TiAu2 [I4/mmm, tetragonal]; r2SCAN meta-GGA; net magnetic moment 0.00 μB per atom
Ti3O5 [C2/m, monoclinic], (001)-oriented surface, slab: large; learned potential, on a structure that it relaxed and DFT didn't; adsorption energy of H by a learned potential, on a structure that it relaxed and DFT didn't 0.286 eV
ZrGe11N16 [Pm, monoclinic], (010)-oriented surface; r2SCAN meta-GGA; surface energy 2.20 J/m²
Ba2Ge2Se5 [Pnma, orthorhombic]; r2SCAN meta-GGA; electronic permittivity by r2SCAN 6.42
CoTe7Se8O32 [P1, triclinic]; HSEsol; formation energy -0.85 eV per atom
NaBa3O [P63/mmc]; r2SCAN meta-GGA; net magnetic moment 0.00 μB per atom
CaCu2S2 [P-3m1, trigonal]; r²SCAN+rVV10; net magnetic moment 0.00 μB per atom
SrPt3Cu2 [P6/mmm, hexagonal], face: (1 0 2); r2SCAN meta-GGA; mean surface energy of the equilibrium shape 1.57 J/m²; share of the equilibrium shape on its main form of face 24 %; flatness of the equilibrium shape 1; elongation of the equilibrium shape 1.09; sphericity of the equilibrium shape 0.98; formation energy of a 5 nm particle -0.378 eV per atom